{"formula": "VNICl3", "case": "Cl-site S (S_Cl) (site 3 of 3) in a sheet, 5.56% S-doped", "xc": "PBEsol", "remark": "doubtful", "ionisation energy [eV]": 6.4}
{"formula": "(010) Cs2Ge3Te5 surface", "sg": "C2/m, monoclinic", "case": "t_film = 4.3 Å", "xc": "r2SCAN+rVV10", "ionisation energy [eV]": 4.4}
{"formula": "(11-20) Al3GaN3As surface", "sg": "P3m1, trigonal", "case": "t_film = 4.9 Å", "xc": "v2-sregTM", "ionisation energy [eV]": 5.0}
{"formula": "(100) AcHO2 surface", "sg": "P21, monoclinic", "case": "t_film = 4.2 Å", "xc": "MS2", "ionisation energy [eV]": 4.6}